First-principles data

Y₃Al₅O₁₂ garnet, P_O defect by r2SCAN meta-GGA => distance from the P atom to its nearest neighbour, O (charge +5) 1.59 Å, displacement of the P atom from the lattice site (charge +5) 1.67 Å, distance from the P atom to its nearest neighbour, O (charge +3) 1.61 Å, displacement of the P atom from the lattice site (charge +3) 0.92 Å, distance from the P atom to its nearest neighbour, O (charge +1) 1.78 Å, displacement of the P atom from the lattice site (charge +1) 0.68 Å
alpha-quartz germanium oxide, P_O defect by r2SCAN meta-GGA => distance from the P atom to its nearest neighbour, O (charge +1) 1.63 Å, displacement of the P atom from the lattice site (charge +1) 1.01 Å, distance from the P atom to its nearest neighbour, Ge (charge 0) 2.22 Å, displacement of the P atom from the lattice site (charge 0) 0.72 Å, distance from the P atom to its nearest neighbour, Ge (charge -1) 2.19 Å, displacement of the P atom from the lattice site (charge -1) 0.83 Å